Simulation summary

MgGe2Sn3O6 (space group P4mm) / rev-vdW-DF2 / a-axis length 3.791 Å / lattice constant c 13.99 Å / ρ 5.135 g/cm³ / average nearest-neighbor distance ⟨dNN⟩ 2.124 Å
CuCoNbO4 (space group P4_122) / PBE+U / a-axis length 6.285 Å / lattice constant c 9.080 Å
ordered Sc0.875In0.125N (space group C2/m), -0.5% biaxial strain in the (010) plane / DFT (PBE) / a-axis length 11.06 Å / unit cell dimension b 6.431 Å / lattice constant c 5.530 Å / ρ 4.850 g/cm³ / average nearest-neighbor distance ⟨dNN⟩ 2.230 Å / minimum first-shell distance around In 2.324 Å
Ga2NP (space group P3m1), +1.5% biaxial strain in the (0001) plane / DFT (PBEsol) / a-axis length 3.566 Å / lattice constant c 17.21 Å / ρ 4.848 g/cm³ / average nearest-neighbor distance ⟨dNN⟩ 2.093 Å / minimum first-shell distance around P 2.258 Å / largest P–ligand distance in the first coordination shell 2.364 Å
In3GaSe3S (space group P3m1) / PBE+D3(BJ) / a-axis length 3.928 Å / lattice constant c 16.35 Å / ρ 5.193 g/cm³ / average nearest-neighbor distance ⟨dNN⟩ 2.585 Å / minimum first-shell distance around S 2.545 Å / largest S–ligand distance in the first coordination shell 2.545 Å
AlB2P3 (space group Cmcm), at 1.5 GPa / rev-vdW-DF2 / a-axis length 3.371 Å / unit cell dimension b 18.29 Å / lattice constant c 6.617 Å / ρ 2.305 g/cm³ / average nearest-neighbor distance ⟨dNN⟩ 1.912 Å / minimum first-shell distance around B 1.843 Å
ZrV2SSe5 (space group P3m1), -2.4% biaxial strain in the (0001) plane / PBE+D3(BJ) / a-axis length 3.390 Å / lattice constant c 17.72 Å / ρ 5.839 g/cm³ / average nearest-neighbor distance ⟨dNN⟩ 2.511 Å / minimum first-shell distance around Se 2.491 Å / largest Se–ligand distance in the first coordination shell 2.648 Å
LiNbO3 (space group P2_1/c) / DFT (PBEsol) / a-axis length 6.193 Å / unit cell dimension b 8.187 Å / lattice constant c 9.416 Å / ρ 4.114 g/cm³ / average nearest-neighbor distance ⟨dNN⟩ 1.903 Å / interaxial angle β in the conventional cell 90.12 ° [lab value: LiNbO3 (R3c): density = 4.7 g/cm³ (single crystal, Li-deficient)]
Ga3Sc2AlPN5 (space group P3) / DFT (PBEsol) / a-axis length 5.871 Å / lattice constant c 5.328 Å / ρ 4.460 g/cm³ / average nearest-neighbor distance ⟨dNN⟩ 1.993 Å / minimum first-shell distance around P 2.354 Å / largest P–ligand distance in the first coordination shell 2.704 Å
NaInPI (space group R3m) / DFT (PBEsol) / a-axis length 4.108 Å / lattice constant c 22.10 Å / ρ 4.560 g/cm³ / average nearest-neighbor distance ⟨dNN⟩ 2.830 Å
Cu2NF (space group P-4m2) / DFT (PBE) / a-axis length 2.941 Å / lattice constant c 5.603 Å / ρ 5.486 g/cm³ / average nearest-neighbor distance ⟨dNN⟩ 1.961 Å
CaCdPI (space group Pmm2), at 1 GPa / DFT (PBE) / a-axis length 4.496 Å / unit cell dimension b 4.719 Å / lattice constant c 6.776 Å / ρ 3.585 g/cm³ / average nearest-neighbor distance ⟨dNN⟩ 2.694 Å
Zn2SO4 (space group P2/c) / PBE+D3(BJ) / a-axis length 5.518 Å / unit cell dimension b 4.403 Å / lattice constant c 8.174 Å / ρ 3.803 g/cm³ / average nearest-neighbor distance ⟨dNN⟩ 1.666 Å / interaxial angle β in the conventional cell 94.01 °
Zr3Mo3Si2 (space group R32) / DFT (PBEsol) / a-axis length 7.245 Å / lattice constant c 8.770 Å / ρ 7.719 g/cm³ / average nearest-neighbor distance ⟨dNN⟩ 2.607 Å / minimum first-shell distance around Mo 2.552 Å / largest Mo–ligand distance in the first coordination shell 3.166 Å
FeTa2VO8 (space group Imm2) / PBE+U / a-axis length 6.690 Å / unit cell dimension b 6.695 Å / lattice constant c 6.158 Å
Ta2Nb4AsP5 (space group Imm2), -1.5% biaxial strain in the (001) plane / DFT (PBEsol) / a-axis length 3.277 Å / unit cell dimension b 3.292 Å / lattice constant c 34.61 Å / ρ 8.570 g/cm³ / average nearest-neighbor distance ⟨dNN⟩ 2.511 Å / minimum first-shell distance around Nb 2.502 Å
GeSnO2 (space group P4/nmm) / rev-vdW-DF2 / a-axis length 3.730 Å / lattice constant c 9.278 Å / ρ 5.747 g/cm³ / average nearest-neighbor distance ⟨dNN⟩ 2.143 Å / minimum first-shell distance around O 2.118 Å / largest O–ligand distance in the first coordination shell 2.218 Å
ordered GaAs0.5Sb0.5 (space group Pmm2), +1.2% biaxial strain in the (100) plane / DFT (PBE) / a-axis length 4.212 Å / unit cell dimension b 12.91 Å / lattice constant c 6.023 Å / ρ 5.113 g/cm³ / average nearest-neighbor distance ⟨dNN⟩ 2.569 Å / minimum first-shell distance around As 2.523 Å
SnGe2Si3N8 (space group Pm), -1.2% biaxial strain in the (001) plane / DFT (PBEsol) / a-axis length 7.759 Å / unit cell dimension b 3.007 Å / lattice constant c 8.029 Å / ρ 4.651 g/cm³ / average nearest-neighbor distance ⟨dNN⟩ 1.771 Å / minimum first-shell distance around N 1.696 Å
Tm2SmNi4Ga4 (space group Immm) / DFT (PBE) / a-axis length 4.050 Å / unit cell dimension b 6.849 Å / lattice constant c 13.59 Å
Cu2AuIn (space group F-43m), at 12 GPa / DFT (PBEsol) / a-axis length 6.105 Å / ρ 12.81 g/cm³ / average nearest-neighbor distance ⟨dNN⟩ 2.643 Å / minimum first-shell distance around In 2.643 Å / largest In–ligand distance in the first coordination shell 2.643 Å / ΔV/V0 -7.049 %
TaTi2Al6 (space group C222) / DFT (r2SCAN) / a-axis length 5.025 Å / unit cell dimension b 8.539 Å / lattice constant c 6.965 Å / ρ 4.873 g/cm³ / average nearest-neighbor distance ⟨dNN⟩ 2.707 Å
YSc2AlN4 (space group I-4m2) / DFT (PBEsol) / a-axis length 4.544 Å / lattice constant c 8.903 Å / ρ 4.731 g/cm³ / average nearest-neighbor distance ⟨dNN⟩ 2.175 Å
PtNiGe2 (space group P2_1/m), -1.5% biaxial strain in the (001) plane / DFT (PBEsol) / a-axis length 5.372 Å / unit cell dimension b 3.542 Å / lattice constant c 6.103 Å / ρ 11.41 g/cm³ / average nearest-neighbor distance ⟨dNN⟩ 2.383 Å / minimum first-shell distance around Pt 2.484 Å